crystal	symmetry	system	theory	remark	result
RhCo2Al3	P4/mmm	-	AM05	-	magnetic moment 0.00 μB/atom
ScAlN2	Pmmn	-	r2SCAN	-	formation energy per atom -1.76 eV/atom
rhombohedral gallium aluminum nitride (Ga$_{3}$Al$_{4}$N$_{7}$)	R3m, No. 160	-	PET-MAD-S 1.6+D3(BJ) (machine-learned potential)	-	formation energy per atom -1.26 eV/atom
monoclinic barium lead tin telluride (BaPb$_{2}$SnTe$_{4}$)	P2/m, No. 10	-	DD-RSH-CAM	-	calculated direct band gap 0.944 eV
VZn3	Cmcm	-	HSE06	-	density of states within about 0.2 eV of the Fermi energy 0.244 states/eV per atom; near-E$_{F}$ spin polarization -22.39 %; maximum spin magnetic moment on a single atom 1.478 μB
tetragonal Cs$_{2}$Mg$_{2}$AsSb	P4mm, No. 99	-	PBEsol	-	average volume per atom 32.7 Å³ per atom
CdHg3ZnS5	R3m	at 0.5 GPa	BEEF-vdW	doubtful: the gap is so narrow that the bands may be crossed or inverted	calculated band gap 0.06 eV
YBr2Cl	P1	-	LDA	doubtful	CBM effective mass 1.73 m_0
orthorhombic Hf-Cu-Ga-Al compound HfCuGaAl	Pmmm, No. 47	-	PBEsol	-	formation energy per atom -0.40 eV/atom
monoclinic hafnium zirconium titanium nitride (Hf$_{2}$ZrTi$_{3}$N$_{6}$)	C2/m, No. 12	-	PET-OMat-S (machine-learned potential)	-	bulk modulus B 250 GPa
monoclinic strontium vanadium oxide (Sr$_{3}$VO$_{4}$)	P2/c, No. 13	-	PET-OMat-S (machine-learned potential)	-	frequency of the lowest Γ-point optical mode (negative values denote imaginary frequencies) 90.86 cm^-1
tetragonal La-Hf-Ni compound LaHfNi	P4/nmm, No. 129	-	HSE06	-	average volume per atom 23.0 Å³ per atom
VCr	Pm-3m	-	LDA (VWN)	doubtful: it includes the strain energy of another functional's geometry	alloy formation energy referenced to the Im$\bar{3}$m phases of vanadium and chromium -91.72 meV per atom
tetragonal rubidium chromium fluoride (Rb$_{2}$CrF$_{4}$)	I4/mmm, No. 139	-	PBEsol	-	average volume per atom 17.2 Å³ per atom
tetragonal Mo-Pd compound Mo$_{8}$Pd	I4/mmm, No. 139	-	r2SCAN	-	frequency of the lowest Γ-point optical mode (negative values denote imaginary frequencies) 90.37 cm^-1
B4P2BiSb	P-4m2	-	WC	doubtful: the gap is so narrow that the bands may be crossed or inverted	calculated direct band gap 0.307 eV
rhombohedral Zr-V-Mo compound Zr$_{2}$VMo$_{2}$	R$\bar{3}$m, No. 166	on the lattice of Ti2VMo2	PBEsol	-	density of states within about 0.2 eV of the Fermi energy 1.005 states/eV per atom
orthorhombic sodium platinum selenide (Na$_{2}$PtSe$_{2}$)	Cmc2$_{1}$, No. 36	+2.4% uniaxial strain along [010]	PBEsol	-	strain energy 1.279 meV per atom; uniaxial stress σ (positive in tension) 0.747 GPa
AgGa4AlTe8	P-42m	-	HISS+SOC	-	CBM effective mass 0.21 m_0
Sc2IrPd	Cmmm	-	TM	-	density of states within about 0.4 eV of the Fermi energy 0.550 states/eV per atom
tetragonal potassium copper aluminum selenide (KCuAl$_{2}$Se$_{4}$)	I$\bar{4}$, No. 82	-	LAK	doubtful: it includes the strain energy of another functional's geometry	formation energy per atom -0.89 eV/atom
tetragonal copper indium aluminum selenide (Cu$_{2}$InAlSe$_{4}$)	I$\bar{4}$2m, No. 121	-	HSE06	-	calculated band gap 1.20 eV
MgHg3S4	P-43m	-	r2SCAN	without LO-TO splitting	maximum zone-center phonon frequency (no LO-TO splitting) 330 cm^-1
orthorhombic tantalum tungsten vanadium sulfide (TaWV$_{2}$S$_{8}$)	Pmm2, No. 25	+0.8% biaxial strain in the (010) plane	HSEsol	-	magnetic moment 0.24 μB/atom